Calculated properties

Crystal & Space group & Case & Method & Remark & Result \\
\hline
Sr3Ga2As4 & C2/m & - & AM05 & - & density of states within about 0.2 eV of the Fermi energy 0.081 states/eV per atom \\
tetragonal HfZrIr$_2$Co$_2$In$_2$ & P$\bar{4}$m2 & (001) biaxial strain, ε$_∥$ = -2.4%, ε$_⊥$ = 0 & HSE06 hybrid DFT & - & density of states within about 0.2 eV of the Fermi energy 0.237 states/eV per atom; spin polarization near the Fermi level 90.23 %; highest spin moment of any atom 1.573 μB \\
orthorhombic V$_6$WFe & Amm2 & - & HSE06 hybrid DFT & - & density of states within about 0.2 eV of the Fermi energy 0.851 states/eV per atom \\
AgSbTe2 & Cmmm & - & vdW-DF3-opt1 & - & density of states within about 0.2 eV of the Fermi energy 0.426 states/eV per atom \\
tetragonal Ni$_8$Ag & I4/mmm & - & DFT (PBEsol) & - & density of states within about 0.2 eV of the Fermi energy 1.792 states/eV per atom; spin polarization near the Fermi level -80.02 %; highest spin moment of any atom 0.596 μB \\
hexagonal FeCo$_7$ & P$\bar{6}$m2 & - & HSE06 hybrid DFT & doubtful: the cell isn't fully relaxed & density of states within about 0.2 eV of the Fermi energy 0.263 states/eV per atom; spin polarization near the Fermi level -7.99 %; highest spin moment of any atom 3.300 μB \\
tetragonal Nb$_5$Ni & P4/mmm & - & WC & - & density of states within about 0.2 eV of the Fermi energy 1.220 states/eV per atom \\
monoclinic HfMo$_2$Se$_4$Te$_2$ & Cm & - & optB88-vdW & - & density of states within about 0.2 eV of the Fermi energy 0.468 states/eV per atom \\
tetragonal BaLuMn$_2$O$_6$ & P4/mmm & - & DFT (PBEsol) & - & density of states within about 0.2 eV of the Fermi energy 0.158 states/eV per atom; spin polarization near the Fermi level 45.55 %; highest spin moment of any atom 3.099 μB; G$_{Hill}$ 99.23 GPa; Hill Young's modulus E$_H$ 251.0 GPa; elastic constant C$_{11}$ 300.7 GPa \\
rhombohedral tantalum(IV) selenide & R$\bar{3}$m & uniaxially strained by +2.4% along [1$\bar{1}$00] & HSEsol & - & density of states within about 0.2 eV of the Fermi energy 0.454 states/eV per atom; average Fermi velocity 6.153 10⁵ m/s \\
rhombohedral Fe$_2$Ir$_2$Pd$_3$ & R3m & same cell size and shape as Fe$_2$Co$_2$Pd$_3$ & DFT (PBEsol) & - & density of states within about 0.2 eV of the Fermi energy 1.045 states/eV per atom; spin polarization near the Fermi level 6.43 %; highest spin moment of any atom 2.457 μB \\
rhombohedral SrAlB$_2$O$_6$ & R$\bar{3}$ & same cell size and shape as SrInB$_2$O$_6$ & DFT (PBEsol) & doubtful & density of states within about 0.2 eV of the Fermi energy 0.611 states/eV per atom \\
D019 Fe$_3$Ga & P6$_3$/mmc & (0001) biaxial strain, ε$_∥$ = -3%, ε$_⊥$ = 0 & r2SCAN meta-GGA & doubtful: the average over energy may be far from the value at the Fermi level itself, and can even change the other way & density of states within about 0.2 eV of the Fermi energy 0.437 states/eV per atom \\
trigonal Ni$_2$AgCuSn$_4$ & P$\bar{3}$m1 & - & r2SCAN meta-GGA & - & density of states within about 0.2 eV of the Fermi energy 0.390 states/eV per atom; G$_{Hill}$ 39.25 GPa; Hill Young's modulus E$_H$ 103.9 GPa; elastic constant C$_{11}$ 140.8 GPa; elastic constant C$_{12}$ 84.97 GPa; elastic constant C$_{13}$ 70.20 GPa \\
trigonal BaZnCu$_2$P$_2$ & P$\bar{3}$m1 & - & WC & - & density of states within about 0.2 eV of the Fermi energy 0.136 states/eV per atom \\
trigonal NbPt$_2$SSe$_5$ & P3m1 & - & DFT-LDA & - & density of states within about 0.2 eV of the Fermi energy 0.300 states/eV per atom \\
tetragonal Ba$_2$RuMgN & P4/mmm & - & r2SCAN+SOC & - & density of states within about 0.2 eV of the Fermi energy 0.558 states/eV per atom \\
CoAg & P21/m & - & PBEsol+SOC & - & density of states within about 0.2 eV of the Fermi energy 0.970 states/eV per atom; highest spin moment of any atom 1.712 μB; max. abs. orbital moment on a single atom 0.125 μB \\
cubic PuCo$_2$ & Fd$\bar{3}$m & - & r2SCAN meta-GGA & - & density of states within about 0.2 eV of the Fermi energy 1.881 states/eV per atom; spin polarization near the Fermi level 61.61 %; highest spin moment of any atom 4.512 μB \\
hexagonal Mg$_4$IrPtAl$_2$ & P$\bar{6}$m2 & - & r2SCAN+rVV10 & - & density of states within about 0.2 eV of the Fermi energy 0.422 states/eV per atom \\
monoclinic InBiS$_2$ & C2/m & under an applied pressure of 3 GPa & r2SCAN-L & - & density of states within about 0.2 eV of the Fermi energy 0.131 states/eV per atom \\
Ag5Cu3 & P2/m & - & HISS & - & density of states within about 0.2 eV of the Fermi energy 0.230 states/eV per atom \\
rhombohedral HfVCSi & R3m & - & r2SCAN meta-GGA & - & density of states within about 0.2 eV of the Fermi energy 0.493 states/eV per atom; average Fermi velocity 3.655 10⁵ m/s; spin polarization near the Fermi level 7.44 %; highest spin moment of any atom 0.824 μB \\
orthorhombic WRuCoAl & Pmmm & - & DFT-LDA & - & density of states within about 0.2 eV of the Fermi energy 0.796 states/eV per atom; average Fermi velocity 3.245 10⁵ m/s; spin polarization near the Fermi level 10.61 %; G$_{Hill}$ 73.70 GPa; Hill Young's modulus E$_H$ 202.2 GPa; highest spin moment of any atom 1.046 μB \\